Computed values

amorphous HfO2 with 6.7 OH per nm², surface O atom (bonded to 2 Hf, and to Hf of the adsorbate; 0.9 Å below the adsorbate-free surface's top heavy atom) beside reacted HfCp(NMe2)3 (split into C9H17HfN2 (on O) and C2H7N (with H from the slab, with no bond to the surface)), coverage 0.84 per nm² by r²SCAN+rVV10 (remark: one small patch, and a learned potential made the glass; other products may be lower) -> shortest O-Hf bond distance 2.03 Å, O-Hf bond length (max) 2.14 Å, distance from surface O to the bonded Hf atom of the adsorbate 2.18 Å